r2SCAN gives a copper substitutional on aluminum (Cu_Al) in luzonite Ga₀.₇₅Al₀.₂₅As [P4̄3m, No. 215] (ordered alloy) (remark: this charge state isn't settled) a d_min(Cu–As), q = 0 of 2.35 Å and a Cu off-site displacement, q = 0 of 0.08 Å.